When zinc indium oxide (Zn4In2O7) (P63/mmc) is calculated with r2SCAN shifted to the HSE06 gap, the n_o(589 nm) is 2.12 and the real part of the refractive index for E ∥ c at 589 nm is 2.09.
When Sc2Ac2Ge2C (I4/mmm) is calculated with r2SCAN meta-GGA, the CIELAB lightness L* is 71, the colour parameter a* is 1, the color parameter b* is 3 and the chroma (C*_ab) is 3.
When KBaRu2O8 (C2/m) is calculated with r2SCAN meta-GGA, the heat of formation is -1.46 eV/atom.
When C15H13N3O2S (P-1) is calculated with r2SCAN+rVV10, the calculated smallest valence-to-conduction band separation at the same k-point is 1.71 eV.
When CaPdP (Pmc21) is calculated with r2SCAN meta-GGA, the elastic modulus c44 is 65.7 GPa, the elastic modulus c55 is 34.1 GPa and the elastic modulus c66 is 23.2 GPa.
We ran r2SCAN meta-GGA on Ca2IrPt3Ga4 (P-4m2) and found that its Fermi-level density of states g(E_F) in the presence of SOC is 0.35 per eV per atom.
We ran r2SCAN meta-GGA on lanthanum platinum copper antimonide (La2Pt4CuSb3) (P-4m2) and found that its σ_abs/V for a small spherical nanoparticle in water at λ = 400–700 nm is 16 μm²/μm³ and its σ_abs/V for a small spherical nanoparticle in water at λ = 700–1350 nm is 7.2 μm²/μm³.
We ran r2SCAN+rVV10 on C6H4O2N2 (P-1) and found that its calculated E_g is 2.01 eV.
We ran r2SCAN meta-GGA on NpAc3O6Cl3 (P63/m) and found that its energy above the convex hull is 0.0 meV atom⁻¹, its cohesive energy per atom is 6.17 eV/atom, its ρ_calc is 7.81 g/cm³ and its E_form (SOC) is -3.426 eV/atom.
When manganese titanium sulfide (Mn3TiS6) (R3) is calculated with r2SCAN meta-GGA, the fractional change in magnetic moment per fractional change in volume is 0.29 and the incompressibility K is 84.4 GPa.
We ran r2SCAN meta-GGA on sodium strontium neptunium oxide (Na2SrNp2O7) (I4/mmm) and found that its abs(m_spin) on Np (SOC) is 1.63 Bohr magnetons.
When thallium tantalum chloride (TlTaCl6) (C2/c) is calculated with r2SCAN+rVV10, the effective mass of electrons at an angle of 6° to [10−1] is 0.88 m₀, the effective mass of electrons at an angle of 6° to [101] is 2.5 m₀ and the effective electron mass in the b direction is 3.7 m₀.